Simulation summary

crystal  space group  functional  energy of mixing ΔE_mix (reference states: ZnAl2O4 and CdAl2O4, both in space group Cmcm) [meV/atom]
ZnCdAl4O8  Amm2  DFT-PBEsol  5.330